With HSE06@PBE, we obtain for the ordered Ga0.5Al0.5Sb (010) surface [Cm] (8.8 Å thick layer) a computed minimum direct band gap of 1.624 eV. Calculations on a substitutional N atom in C [Fd-3m] (1.85% N doping) with r²SCAN yield a computed largest gap near EF of 3.352 eV and a computed HOMO-LUMO gap of 0.000 eV. Experiment gives C (diamond, Fd-3m) a band gap of 5.47 eV (undoped). Calculations on the PdFe3 (110) surface [Fm-3m] (6.2 Å thick layer) with MEAM (force field) yield a surface energy γ of 1.8 J m-2. With GGA-PBEsol, we obtain for the Pd2AuSn2 (11-20) surface [P3m1] (4.4 Å thick layer) (remark: doubtful) a D(E) averaged from about 0.2 eV below to about 0.2 eV above EF of 0.508 states/eV per atom. With r²SCAN, we obtain for LaNbO4 [P2/c] a calculated density of 5.949 g/cm³, an average distance from each atom to its closest neighbor of 1.995 angstrom, an a of 5.296 angstrom, a b lattice parameter of 5.705 angstrom, a c-axis length of 5.494 angstrom and an angle between the a and c axes of the conventional cell of 95.77 degrees. As measured, LaNbO4 (monoclinic, C2/c) has a density of 5.906 g/cm³ (powder, X-ray density, XRD unit cell). Calculations on Ta2CN [P3m1] (with -3% equibiaxial strain applied parallel to (0001)) with GGA-PBE yield an a of 3.166 angstrom and a c-axis length of 6.070 angstrom. Calculations on the (0001) surface of NaMo3Se3 [P63/m] (6.7 Å film) with GGA-PBEsol yield a surface energy γ of 1.1 J m-2. With GGA-PBEsol, we obtain for the ordered Mg0.5Zn0.5O (11-20) surface [P3m1] (8.2 Å thick layer) a conduction band minimum below the vacuum level of 3.4 eV.